With vdW-DF-cx, we obtain for monoclinic platinum palladium silicide PtPdSi₂ (010) (P2₁/m, no. 11) (d_slab = 5.3 Å) a DOS near EF (about ±0.2 eV) of 0.390 states/eV per atom.